GeMo₂O₈ (P2/c, No. 13) | r2SCAN meta-GGA | formation energy from the elements -1.9 eV atom⁻¹